crystal	symmetry	system	theory	remark	distance between In and its 4 nearest As neighbours [Å]	harmonic indium–arsenic stretch constant for the 4 closest arsenic atoms [eV/Å²]
cubic BAs	F-43m	In on B's site, neutral	HSE06	from a small supercell, whose images affect the defect strongly	2.40	13.7
zinc-blende AlAs	F-43m	In on Al's site, neutral	HSE06	-	2.60	6.2